- ruthenium monosilicide in Pm-3m, cubic, osmium diffusion by exchange with a vacancy, on Ru's site, paired with a vacancy of Ru: RPBE on r2SCAN geometries (remark: the same calculation in r2SCAN missed its lab check; sensitive to the numerical settings) activation energy of diffusion at a fixed vacancy concentration 4.15 eV
- titanium silicon carbide in P63/mmc, hexagonal, calcium diffusion by exchange with a vacancy, on Si's site, paired with a vacancy of Si: PBEsol on r2SCAN geometries (remark: the same calculation in r2SCAN missed its lab check) activation energy of diffusion at a fixed vacancy concentration 1.06 eV
- ditantalum nitride in P-31m, trigonal, zirconium diffusion by exchange with a vacancy, on Ta's site, paired with a vacancy of Ta: PBEsol on r2SCAN geometries (remark: the same calculation in r2SCAN missed its lab check) activation energy of diffusion at a fixed vacancy concentration 3.63 eV
- hafnium carbide in Fm-3m, cubic, gallium diffusion by exchange with a vacancy, on Hf's site, paired with a vacancy of Hf: r2SCAN (remark: this method missed its lab check; a lower resting form isn't counted; a lower path may be missing) activation energy of diffusion at a fixed vacancy concentration 2.98 eV